Computed values

When BeZn3Hg2S5Se in Cm, #8 is calculated with r2SCAN-L (remark: doubtful), the hole effective mass m_h* harmonically averaged over directions is 0.395 m_0.

We ran r2SCAN on CuScSi2O6 in R32, #155 and found that its electron effective mass is 0.89 m_0.

When Ba2Ca4P2SbAs in I4mm is calculated with LDA, the computed E_g (direct) is 1.741 eV.

When AgGa2AsSe2 in I-4m2, #119 is calculated with PBEsol, the lowest zone-center optical phonon frequency (negative if imaginary) is 34.62 cm^-1.

We ran PBEsol+DMFT on NbC in P-6m2 and found that its maximum long-time d-shell magnetic moment in the paramagnetic phase is 0.108 μ_B, its largest equal-time local magnetic moment of any d shell is 1.659 μ_B and its mass enhancement m*/m is 1.081.

When V2W2O11 in R-3m, #166 is calculated with rVV10, the electron effective mass is 0.65 m_0.

When Sr8RuIr3 in Pm-3m, #221 (+2% uniaxial strain parallel to [111]) is calculated with HSE06, the computed band gap is 0.00 eV.

We ran CAM-B3LYP+SOC on BeLiAgGeS4 in I-4 and found that its lowest zone-center optical phonon frequency (negative if imaginary) is 76.12 cm^-1.

We ran SevenNet-0 (machine-learned potential) on cubic Fe3O4 (-3% uniaxial strain parallel to [001]) and found that its total energy per atom referenced to zero strain is 2.460 meV/atom and its axial stress under uniaxial loading (tensile positive) is -2.268 GPa.

When ordered In0.4Ga0.6As0.8Sb0.2 in R3m, #160 ((0001) biaxial strain, ε = -1%) is calculated with GFN1-xTB (tight binding), the atomic volume is 25.6 Å^3/atom.

When GeSi10C in P3m1, #156 is calculated with PBEsol, the atomic volume is 18.6 Å^3/atom.

When Ta3Sc2Zn in P4/mmm, #123 is calculated with PET-OMat-S (machine-learned potential), the bulk elastic modulus is 113 GPa.

When Cu3Sn in P63/mmc, #194 is calculated with WC (remark: doubtful), the near-Fermi-level density of states (DOS, window half-width ≈ 0.2 eV) is 0.290 states/eV per atom.

We ran r2SCAN on Zn3S2Se in P-4m2, #115 (remark: without LO-TO splitting) and found that its ω_max(Γ) is 329 cm^-1.

When AgPd3Al3 in Imm2, #44 is calculated with PBEsol, the formation energy per atom is -0.63 eV per atom.

When WCoCu in Imm2, #44 (lattice parameters set to WCoPt values) is calculated with PET-OMat-S (machine-learned potential), the lowest zone-center optical phonon frequency (negative if imaginary) is 110.2 cm^-1.